DFT results

unsupported 6-cation-layer ZrO$_{2}$ (101) slab cleaved from the tetragonal P42/nmc phase, indexed on a 3.6 × 3.6 × 5.2 Å cell, bare, doped with 1 Si for Zr per 45 Å² cell, dopants in the outermost cation layer / one-shot HSE06 on r²SCAN+rVV10 orbitals and geometries (remark: the same calculation in r2SCAN+rVV10 missed its lab check) / silicon segregation energy ΔE$_{seg}$ (zero at the film center, negative = more stable): -0.214 eV per Si